Calculated properties

formula & case & functional & remark & stable charge with the Fermi level at the VBM of In0.5Ga0.5As [e] & stable charge with the Fermi level at the CBM of In0.5Ga0.5As [e] \\
\hline
V_As near the Al2O3/In0.5Ga0.5As(110) interface & 0.6 Å into the In0.5Ga0.5As from interface 1, the upper (110) face of In0.5Ga0.5As against Al2O3, at a site bonded to 1 Al + 2 Ga + 1 In & HSE06 & one site in one model; shallow levels aren't counted; includes a wider rearrangement of the stack & 1 & -1 \\